Simulation summary

When near-interface N_O in an a-SiO2/a-InGaZnO4 stack (a-InGaZnO4 side of interface 1, d = 1.3 Å) is calculated with r²SCAN (remark: one site in one model; the glass itself may hold the carrier; the same calculation in HSE06 missed its lab check), the transition level above valence band of amorphous InGaZnO4 (0/-1) is 1.31 eV.